Calculated properties

UCoGa intermetallic (space group P6̄2m, hexagonal) by DFT (PBEsol) → density of states within about 0.2 eV of the Fermi level 1.396 states/eV per atom, spin polarisation near the Fermi level 51.09 %, shear modulus (Hill average) 56.16 GPa, Young's modulus (Hill average) 150.0 GPa, elastic constant C11 187.3 GPa, elastic constant C12 110.2 GPa
Sr₂NiAuAl₄ intermetallic (space group Amm2, orthorhombic), (001)-plane biaxial strain: -2% by DFT (PBEsol) → density of states within about 0.2 eV of the Fermi level 0.478 states/eV per atom, mean in-plane stress, positive in tension -3.227 GPa